Computed values

HSE06 on r2SCAN geometries gives an In atom (bonded to 5 O; 3.55 Å from the defect) at interstitial H (charge -1; as H on metal; nearest metals Ga at 1.6 Å, Ga at 2.1 Å, Ga at 3.1 Å, In at 3.2 Å and In at 3.2 Å) in amorphous indium gallium zinc oxide with an atomic ratio of In:Ga:Zn = 3:1:1 (remark: such values missed their lab check, which had only other elements; a learned potential made the glass; usually not the lowest form at this charge) a quadrupole coupling C_Q of ¹¹⁵In of -205 MHz. RPBE//rev-vdW-DF2 predicts that the reaction Ru(acac)3* → Ru(acac)2* + acac* on Ru/Si-terminated CsCl-type RuSi(110) (acac: acetylacetonate) (remark: DFT didn't follow the whole path; the reactant is unbound in this method, so this means little) has an activation barrier from the adsorbed reactant of 0.47 eV. harmonic transition-state theory on r2SCAN+rVV10//rev-vdW-DF2 gives the surface reaction CH3NC(CH2)NCH3(ads) + O(ads) → CH3NC(CH2)NCH2(ads) + OH(ads) on Ru(10-11) (remark: the same calculation in rev-vdW-DF2 missed its lab check on barriers) a log10 of the forward rate constant in s⁻¹ (200 °C, per site at unit coverages) of -1.2, a log10 of the forward rate constant in s⁻¹ (300 °C, per site at unit coverages) of 1.2, a log10 of the forward rate constant in s⁻¹ (400 °C, per site at unit coverages) of 2.9 and a log10 of the backward rate constant in s⁻¹ (300 °C, per site at unit coverages) of 3.9. DFT-r2SCAN predicts that a (111)-oriented tantalum carbide surface (Fm-3m) (15.5 Å slab, relaxed in the 1×1 cell, cut between atomic planes 1.29 Å apart, with C outermost on one side and Ta on the other, on the side cut with C outermost, for the C atom 2.45 Å below the outermost atom) has an outward displacement from the bulk site of -0.07 Å, a lateral displacement from the bulk site of 0.00 Å, a Bader charge of -1.84 e and a shortest C-Ta distance of 2.159 Å. r2SCAN with a full core hole predicts that an O atom (neighbours Ga at 1.84 Å (which has 4 O), Ga at 1.86 Å (4 O), Ga at 1.91 Å (5 O)) in amorphous Ga2O3 (defect-free, quenched sample 1, 1 eV broadening, energy scale calibrated to ZnO's measured peak) (remark: not checked against measurements; a learned potential made the glass) has a peak cross-section of the O K-edge absorption (1st of 2 peaks) of 0.98 Mb and a peak cross-section of the O K-edge absorption (2nd of 2 peaks) of 1.16 Mb. r2SCAN molecular dynamics predicts that the recoil ejection of Cl from the surface of (100) surface of TiN, initially bare, with 11.2 chlorine atoms added per square nanometer (kick along the outward normal to the Cl atom, which has 1 Cl-Ti bond to the surface and is outermost, 0.71 nm² cell at 0 K, one trajectory after a recoil of 3.312 eV) (remark: the fragment may still share charge with the slab where its flight was stopped) has a gain in potential energy (at 14.25 fs) of 0.88 eV, a gain in potential energy (at 27.6 fs) of 1.72 eV, a gain in potential energy (at 47.24 fs) of 2.25 eV and a gain in potential energy (at 72.51 fs) of 2.30 eV. harmonic transition-state theory on r2SCAN+rVV10//rev-vdW-DF2 predicts that the reaction MoO(NH2)Cl2* → MoO(NH)Cl2* + H* on Mo/N-terminated β-Mo2N(001) (remark: the same calculation in rev-vdW-DF2 missed its lab check on barriers) has a log10 of the forward rate constant in s⁻¹ (200 °C) of -0.4, a log10 of the forward rate constant in s⁻¹ (300 °C) of 2.0, a log10 of the forward rate constant in s⁻¹ (400 °C) of 3.7 and a log10 of the backward rate constant in s⁻¹ (300 °C, per site at unit coverages) of 1.6. LC-ωPBE-D3(BJ)/SMD//B3LYP-D4 with no outer waters gives the ligand-exchange equilibrium [B(OH)3] + C2H5NO2 ⇌ [B(C2H4NO2)(OH)2] + H2O in water (ligand, in any protonation state: glycinate) (remark: not checked against measurements, and ωB97M-V/SMD's mean absolute error on binding constants is 8.1 log units) a log10 of the equilibrium constant at 25 °C of -0.3. B2GP-PLYP-D3(BJ)//ωB97X-D3(BJ) gives the gas-phase dissociative ionization e⁻ + Ru(CO)4(N2) → Ru(CO)4⁺ + N2 + 2 e⁻ (remark: not checked against measurements) a thermochemical threshold energy at 0 K of 8.15 eV. rev-vdW-DF2 predicts that the reaction Mo(PhEt)* + O* → Mo(cyclo[C(CHCH3)CHCHCHCHCH])* + OH* on Mo(111) (PhEt: ethylbenzene) (remark: this method missed its lab check) has an activation barrier from the separately adsorbed reactants of 0.98 eV. HSE06 ΔSCF predicts that an O atom (bonded to 2 Zn at 2.02 to 2.12 Å, 1 Hf at 2.10 Å and 1 In at 2.34 Å; 2.7 Å from the defect's centre; 1.0 Å into the amorphous InGaZn4O7 from the interface) at an O vacancy with added F (charge +1; 0.3 Å into the amorphous InGaZn4O7 from the interface) in a stack of amorphous InGaZn4O7 capped with amorphous HfO2 (remark: atoms' shifts narrowly missed their lab check; one small model of the interface) has a core-level O 1s binding-energy shift (relative to the same atom without the defect) of 0.49 eV. r2SCAN on r2SCAN+rVV10 geometries predicts that Hf impurity replacing Zr at the 180° DW on (100) in the polar o-phase (Pca2_1) of Hf0.5Zr0.5O2 (with the tetragonal pattern kept and the polar layers in register, cations ordered in planes that alternate along c, charge 0, defect at (0.5, 0, 0.5) of the non-polar parent's cell, one defect per 51 Å² of wall, wall moving with oxygen staying in its cation tetrahedron) (remark: not checked against measurements; the fixed cell favours places midway through a step; depends on the cell's width) has a barrier for the wall to step through the defect (easier direction) of 0.316 eV, a barrier for the wall to step through the defect (harder direction) of 0.316 eV, a highest overall climb for the wall to pass the defect (easier direction) of 0.316 eV and a highest overall climb for the wall to pass the defect (harder direction) of 0.316 eV. HSE06//r2SCAN+rVV10 predicts that the removal of one surface atom as SiF4(g) on rearranged form of bare β-Si3N4(0001), after replacing 1.3 N per nm² by 3 F each (1.50 nm² cell) (remark: not checked against measurements; a rebuilt layer, which a real surface needn't reach; an upper bound) has a removal energy (at the easiest site found, with any ligands taken from the surface) of 9.73 eV. DFT-PBEsol gives the band of the O-H stretch of hydrogen-bonded OH bonded to two Hf (the lower in wavenumber of 2 such; one mode per cell) at the reacting site after the step O-H* + WF6 → O-WF5* + HF on hydroxylated m-HfO2(-111) surface (OH coverage: 2.3 nm⁻² terminal, 2.3 nm⁻² bridging) (1.3 nm² cell) (remark: not checked against measurements; the product may have lower forms) an infrared intensity (per cell, field normal to the surface) of 30 km/mol. rev-vdW-DF2 on r2SCAN+rVV10 geometries gives the reaction Si-N + H2O → Si-OH + H-N of one molecule with one Si-N bond in amorphous SiOCN with 11% H (modelled as Si40O40N18C10H14) (lowest found in a search over such bonds) (remark: barely checked against measurements; the glass is a bond-switching model; probably about 0.2 eV too low, to judge by coupled cluster on molecules; the attacked bond doesn't fully break) a transition-state energy (relative to the free gas and the empty glass) of 0.21 eV. PBE0-D3(BJ) predicts that gaseous Al(SiMe3)Cl2 has a Al-Si distance (centre to ligand) of 2.447 Å, a Al-Cl distance (centre to ligand) of 2.103 Å, an intrinsic atomic orbital charge on the central Al of 0.75 e and a Bader charge on the central Al of 2.12 e. DFT (LDA) predicts that monoclinic (P21/c) Hf0.5Zr0.5O2 with Gd on 12.5% of the cation sites and compensating vacancies on 3.12% of the O sites (stress-free, one quasi-random Hf14Zr14Gd4O62 cell) (remark: not checked against measurements) has a mean optical permittivity of 5.01. optB88-vdW on rev-vdW-DF2 geometries predicts that an ordered monolayer of the thiol C2H6S (R-SH → RS* + ½ H2, R = ethyl) on bare W(110) substrate (3.54 molecules per nm², 1 per cell) (remark: this kind of calculation missed its lab check; such changes were mostly too negative; noisy by about 0.05 eV) has a change in work function on coating of -1.86 eV. DFT-r2SCAN gives AgMgLa (P-62m) (r2SCAN structure) a mean Fermi velocity of 3.38 ×10⁵ m/s. rev-vdW-DF2 gives zinc incorporated substitutionally at one lattice site 4.0 Å into ferromagnetic nickel from its (111) surface a height of Zn above the clean surface's top atoms of -3.99 Å, a displacement of Zn from the lattice site of 0.02 Å, a distance from Zn to the nearest Ni of 2.48 Å, a Bader charge of Zn of 0.28 e, a change in the slab's magnetic moment of -1.7 μB and a largest displacement of a host atom of 0.05 Å. DFT-r2SCAN gives glide on (111) with slip vector 1/6[11-2] in zinc sulfide (F-43m) (in the glide set, with 10×10²⁰ free electrons per cm³) a slip vector length of 2.201 Å. r2SCAN with semicore states predicts that a Zn atom (bonded to 4 O at 1.91 to 2.09 Å) in amorphous InGaZnO4 of low density (4.75 g/cm³) (defect-free, quenched sample 1) (remark: such values missed their lab check; a learned potential made the glass) has a quadrupole coupling C_Q of ⁶⁷Zn of -27.0 MHz. PBE0-D3(BJ)//ωB97X-D3(BJ) predicts that the gas-phase dissociation SiEt3 → SiEt2 + C2H5 (remark: not checked against measurements) has a bond dissociation energy at 0 K of 2.62 eV. DD-PBE0 + transition-state theory with r2SCAN prefactors gives O-vacancy defect in a-In-Ga-Zn-O of metal composition In:Ga:Zn = 1:3:6 (atomic) (mean over samples) (remark: a learned potential made the glass; not checked against measurements) a log10 of the defect's diffusivity in cm²/s (at 100 °C, Fermi level at the conduction band minimum, with trapping at charge 0) of -35.2, a log10 of the defect's diffusivity in cm²/s (at 200 °C, Fermi level at the conduction band minimum, with trapping at charge 0) of -27.9, a log10 of the defect's diffusivity in cm²/s (at 300 °C, Fermi level at the conduction band minimum, with trapping at charge 0) of -23.1 and a log10 of the defect's diffusivity in cm²/s (at 400 °C, Fermi level at the conduction band minimum, with trapping at charge 0) of -19.8. ωB97X-D3(BJ) predicts that gaseous ZnCl2(SMe2)⁻ (doublet, anion of: dichloro(dimethyl sulfide)zinc) has a highest Hirshfeld spin population on one Cl atom of 0.08 and a Hirshfeld spin population on the dimethyl sulfide ligand of 0.09. ωB97M-V/C-PCM//B3LYP-D4 gives the aqueous cleavage of the Ge-Ge bond of GeH(GeH3)F-GeH3 (a cluster model of germanium) by OH⁻ (3 further explicit waters, etchant at 1 mol/L, associative path) (remark: this method missed its lab check) a Gibbs energy of the reactant complex relative to the separated reactants (25 °C) of 21.9 kJ/mol, a Gibbs energy of the first intermediate relative to the separated reactants (adduct, 25 °C) of -15.0 kJ/mol, a Gibbs energy of the second intermediate relative to the separated reactants (with the bond broken and a new group on the center, 25 °C) of 49.4 kJ/mol, a Gibbs energy of the third transition state relative to the separated reactants (H transfer, 25 °C) of 71.6 kJ/mol and a Gibbs energy of the product complex relative to the separated reactants (25 °C) of -14.7 kJ/mol. transition-state theory on ωB97M(2)//PBE0-D3(BJ) with Lindemann falloff predicts that the gas-phase reaction AlH2Cp → AlH + CpH (remark: the same calculation in ωB97M-V missed its lab check on main-group rates; a bond opens before this saddle, over an unknown barrier) has a log10 of an upper bound on the rate constant in s⁻¹ (300 °C, in 100 Pa of N2) of -7.0. DFT-r2SCAN predicts that N_i in 4H-silicon carbide (net spin 1 μB at charge +2 and 0 μB at charge +1) (remark: one charge would lose its carrier to a band) has a mass-weighted displacement ΔQ between the charge states (+2/+1) of 0.84 amu^½ Å and a largest displacement of an atom between the charge states (+2/+1) of 0.07 Å. PBEsol ΔSCF on r2SCAN+rVV10 geometries predicts that an O atom (bonded to C and Nb; one of 5 alike) of gaseous pentaethoxoniobium (Nb(OEt)5) (isolated molecule) (remark: its lab check passed, but lacked some of these elements) has a core-level O 1s binding energy (from the vacuum level, calibrated to one measured line) of 536.61 eV and a core-level O 1s binding-energy shift (relative to O bonded to 2 H in gaseous H2O) of -3.30 eV. transition-state theory on rev-vdW-DF2//r2SCAN+rVV10 predicts that the etch step (*Si)2(*SiCl)SiCl + HF(g) → (*Si)2(*SiCl)SiF + HCl(g) (HF replacing Cl) on Si(100)-(2×1), with one Cl on each dimer atom (1.18 nm² cell) (remark: r2SCAN+rVV10 missed its lab check on barriers) has a log10 of the rate of crossing the barrier in s⁻¹ (from the gas at 1 Torr, per free site, 25 °C) of -9.6, a log10 of the rate of crossing the barrier in s⁻¹ (from the gas at 1 Torr, per free site, 250 °C) of -4.2, a log10 of the rate of crossing the barrier in s⁻¹ (from the gas at 1 Torr, per free site, 600 °C) of -1.2 and a log10 of the rate constant of crossing the barrier in s⁻¹ (from the adsorbed state, 25 °C) of -3.6. harmonic transition-state theory on r2SCAN+rVV10//rev-vdW-DF2 gives the surface step AlH2(N(CH3)2)* → AlH2* + N(CH3)2* on the Al/Ni-terminated NiAl(110) surface (remark: the same calculation in rev-vdW-DF2 missed its lab check on barriers) a log10 of the forward rate constant in s⁻¹ (200 °C) of 1.9, a log10 of the forward rate constant in s⁻¹ (300 °C) of 3.8, a log10 of the forward rate constant in s⁻¹ (400 °C) of 5.2, a log10 of the backward rate constant in s⁻¹ (300 °C, per site at unit coverages) of 10.9 and a log10 of the reaction probability per collision from the gas (300 °C) of 0.0. r2SCAN+rVV10 gives the reaction H* + H* → H2(g) (recombinative desorption) at the two atoms of one dimer (Si-H and Si-H) on otherwise clean silicon(001)-2×1 with one gallium atom in the nearest like top site not bonded to the site (2.36 nm² cell) a H-H distance at the transition state (a bond that the reaction forms) of 0.97 Å, a Si-H distance at the transition state (a bond that the reaction breaks, shorter of two) of 1.68 Å, a Si-H distance at the transition state (a bond that the reaction breaks, longer of two) of 2.06 Å and a lower bound on the transition state's imaginary frequency of 874 cm-1.